Formula & Space group & Functional & Result \\
\hline
Al2N4ScY & Pmm2 & PET-OMat-S (machine-learned potential) & highest phonon frequency at q = 0 for the cell used in the calculation 698.7 1/cm \\
L12 LaSn3 & Pm-3m & PBE & highest phonon frequency at q = 0 for the cell used in the calculation 137.2 1/cm \\
ordered Si0.875Ge0.125 & P-43m & PBE & highest phonon frequency at q = 0 for the cell used in the calculation 491.0 1/cm; mixing enthalpy (reference states: Ge and Si, both in space group Fd-3m) 9.553 meV per atom \\
CaSn3Te4 & Pm-3m & PBEsol & highest phonon frequency at q = 0 for the cell used in the calculation 171.1 1/cm \\